Simulation summary

Formula  Case  Theory  d(Ge–Si) for the bond to the leaving group [Å]  Magnitude of the unstable-mode frequency [cm-1]  Incipient Ge–F bond length [Å]  Angle between the incoming and leaving groups at the reaction center [°]
the first transition state in the aqueous cleavage of the Ge-Si bond of Ge(OH)2-Si on an edge of a ten-atom cage cut from silicon and capped with H, as on a (100) face, with Si elsewhere (a cluster model of SiGe) by HF  3 further explicit waters, etchant at 1 mol/L, associative path; at this point: Ge-F forms  B3LYP-D4/C-PCM  2.399  87  2.516  80